optB88-vdW//rev-vdW-DF2 gives the reaction Ir(MeCp)(chd)* → Ir(MeCp)* + chd* on Ir(211) (chd: 1,3-cyclohexadiene) (remark: the same calculation in rev-vdW-DF2 missed its lab check; an adsorbate's ring lies on the surface, and has nearly left its metal; DFT didn't follow the whole path; an earlier saddle may be higher) an energy barrier for the surface reaction from the adsorbed initial state of 0.53 eV.
optB88-vdW//rev-vdW-DF2 predicts that the reaction Rh(C2H4)2(acac)* → Rh(CH3C(O)CHC(CH2)O)(C2H4)2* + H* on Rh(211) precovered with 7.9 NH per nm² (1.78 nm² cell, acac: acetylacetonate) (remark: the same calculation in rev-vdW-DF2 missed its lab check on clean surfaces' barriers) has an energy barrier for the surface reaction from the adsorbed initial state of 1.30 eV and an apparent activation barrier, referenced to the gas-phase reactant of -0.15 eV.
RPBE//rev-vdW-DF2 gives the reaction Ru(dmpd)2* → Ru(dmpd)* + dmpd* on Ru(0001) precovered with 5.0 O per nm² (1.59 nm² cell, dmpd: 2,4-dimethylpentadienyl) (remark: DFT didn't follow the whole path; the reactant is unbound in this method, so this means little) an energy barrier for the surface reaction from the adsorbed initial state of 1.01 eV.